Calculated properties

According to HSE06+rVV10 on r2SCAN+rVV10 geometries, Na (single atom) / free-standing pristine 1L 1T-ZrS2 (remark: the same calculation in r2SCAN+rVV10 missed its lab check; may not be converged) has an ETS − E_free atom for penetration through the sheet of 2.39 eV.
According to RPBE on r2SCAN+rVV10 geometries, Co adatom on free-standing single-layer 1T-PtSe2 with a V_Pt monovacancy (remark: the same calculation in r2SCAN+rVV10 missed its lab check; may not be converged) has an ETS − E_free atom for penetration through the sheet of -1.58 eV and an energy relative to an adatom on the pristine sheet at the transition state for passing through of 0.11 eV.
According to rev-vdW-DF2 on r2SCAN+rVV10 geometries, one Br atom on suspended graphene with a hexagonal hexavacancy whose 6 edge carbons are substituted with O (remark: r2SCAN+rVV10 missed the one such barrier measured; partly strain, at r2SCAN+rVV10's lattice constant) has a TS energy for crossing the sheet (free-atom reference) of 0.39 eV and an energy relative to ½ Br2 (at the transition state for passing through) of 1.63 eV.
According to HSE06+rVV10 on r2SCAN+rVV10 geometries, Fe (single atom) / free-standing pristine 1L 1T-HfS2 (remark: the same calculation in r2SCAN+rVV10 missed its lab check; may not be converged) has an ETS − E_free atom for penetration through the sheet of 0.44 eV.
At the HSE06+rVV10 on r2SCAN+rVV10 geometries level, Mn adatom on free-standing graphene with a F-passivated six-atom pore (one ring missing), one F on each of the 6 rim atoms (remark: the same calculation in r2SCAN+rVV10 missed its lab check; the top is a crossing of two electronic states) shows an ETS − E_free atom for penetration through the sheet of 0.93 eV and an energy relative to an adatom on the pristine sheet at the transition state for passing through of 0.96 eV.
At the RPBE on r2SCAN+rVV10 geometries level, one Mo atom on free-standing pristine monolayer 1H-WSe2, at 4% biaxial tension (remark: the same calculation in r2SCAN+rVV10 missed its lab check; may not be converged) shows an ETS − E_free atom for penetration through the sheet of -0.07 eV.
According to RPBE on r2SCAN+rVV10 geometries, one Mo atom on free-standing monolayer 1T-PtSe2 with one Se vacancy in the upper face (remark: the same calculation in r2SCAN+rVV10 missed its lab check) has an ETS − E_free atom for penetration through the sheet of -1.07 eV and an energy relative to an adatom on the pristine sheet at the transition state for passing through of 0.09 eV.
At the rev-vdW-DF2 on r2SCAN+rVV10 geometries level, one Sb atom on substrate-free monolayer 1H-MoSe2 with one vacant Mo site (remark: the same calculation in r2SCAN+rVV10 missed its lab check; the top is a crossing of two electronic states) shows an ETS − E_free atom for penetration through the sheet of -1.76 eV and an energy relative to an adatom on the pristine sheet at the transition state for passing through of -1.41 eV.